DFT results

- Cu₂HgSiSe₃S (Cm), Se-site vacancy, Wyckoff site 2a, x = 0.64, y = 0, z = 0.21: hybrid DFT (HSE06) trap level E_t − E_v (0/2+) 0.17 eV, trap depth E_c − E_t (0/2+) 0.91 eV, trap level E_t − E_v (-/0) 0.97 eV, trap depth E_c − E_t (-/0) 0.11 eV
- gallium vanadate (GaVO₄) (Cmcm), interstitial H: DD-RSH-CAM trap level E_t − E_v (0/+) 3.22 eV, trap depth E_c − E_t (0/+) 3.10 eV
- amorphous ZrO2, Cr on Zr's site, mean over sites: hybrid DFT (HSE06) (remark: this method failed its lab check; a learned potential made the glass) trap level E_t − E_v (-/0) 1.83 eV, trap depth E_c − E_t (-/0) 3.38 eV, trap level E_t − E_v (2-/-) 3.82 eV, trap depth E_c − E_t (2-/-) 1.39 eV
- PrErH₂Cl₄ (P-6m2), Zr-on-Pr substitution: hybrid DFT (HSE06) (remark: 4f levels left out) trap level E_t − E_v (-/0) 4.72 eV, trap depth E_c − E_t (-/0) 0.27 eV
- AgCuGa₂Te₂Se₂ (C2), Se-site vacancy: DD-RSH-CAM trap level E_t − E_v (0/2+) 0.22 eV, trap depth E_c − E_t (0/2+) 1.31 eV, trap level E_t − E_v (-/0) 1.23 eV, trap depth E_c − E_t (-/0) 0.30 eV, trap level E_t − E_v (2-/-) 1.42 eV, trap depth E_c − E_t (2-/-) 0.12 eV
- melt-quenched amorphous Hf₁₆.₆₇Si₁₆.₆₇O₆₆.₆₇, interstitial Au, mean value for the sites sampled: DFT (r2SCAN) (remark: the same calculation in HSE06 failed its lab check; a learned potential made the glass) trap level E_t − E_v (+/2+) 0.22 eV, trap level E_t − E_v (0/+) 2.73 eV, trap level E_t − E_v (-/0) 2.08 eV, trap level E_t − E_v (-/+) 2.41 eV
- AgTaS₃ (Cmcm), W-on-Ta substitution: hybrid DFT (HSE06) (remark: further charges may be stable) trap level E_t − E_v (0/+) 0.13 eV, trap depth E_c − E_t (0/+) 0.26 eV
- CuHg₂AlTe₄ (Pmn2₁), antisite Cu on the Hg sublattice: hybrid DFT (HSE06) trap level E_t − E_v (-/0) 0.03 eV, trap depth E_c − E_t (-/0) 0.98 eV
- potassium hexabromoselenate (K₂SeBr₆) (P4/mnc), S-on-Br substitution, on the 4e position, fractional coordinates 0, 0, 0.24: DD-RSH-CAM trap level E_t − E_v (-/+) 1.39 eV, trap depth E_c − E_t (-/+) 1.82 eV
- Sr₂BiScO₆ (P2₁/c), Bi-site vacancy: r²SCAN with HSE06 band edges trap level E_t − E_v (2+/3+) 1.53 eV, trap depth E_c − E_t (2+/3+) 2.17 eV
- Ca2BiF (P21/c), interstitial H: hybrid DFT (HSE06) trap level E_t − E_v (-/+) 0.47 eV, trap depth E_c − E_t (-/+) 1.09 eV
- chalcopyrite zinc germanium arsenide (I-42d), As interstitial: hybrid DFT (HSE06) trap level E_t − E_v (0/+) 0.56 eV, trap depth E_c − E_t (0/+) 0.48 eV, trap level E_t − E_v (-/0) 0.73 eV, trap depth E_c − E_t (-/0) 0.30 eV
- Cu₆Zn₃Sn₃Se₄S₈ (Cm), N-on-Se substitution, Wyckoff site 2a, x = 0.22, y = 0, z = 0.42: DD-RSH-CAM trap level E_t − E_v (-/0) 0.89 eV, trap depth E_c − E_t (-/0) 0.33 eV
- rhombohedral LaAlO3 (R-3c), Ca on La's site next to Sr on La's site: hybrid DFT (HSE06) (remark: the host may rearrange around Ca_La–Sr_La(0)) trap level E_t − E_v (2-/0) 0.63 eV, trap depth E_c − E_t (2-/0) 4.84 eV
- Ca3HfZr2N6 (C2/m), Pr on Ca's site, site 2a at 0 0 0: r²SCAN with HSE06 band edges (remark: further charges may be stable; 4f levels left out) trap level E_t − E_v (0/+) 1.41 eV
- cubic scandium oxide (Ia-3), interstitial Mo: r²SCAN with HSE06 band edges (remark: further charges may be stable) trap level E_t − E_v (2+/3+) 2.89 eV, trap depth E_c − E_t (2+/3+) 2.81 eV, trap level E_t − E_v (+/2+) 2.90 eV, trap depth E_c − E_t (+/2+) 2.80 eV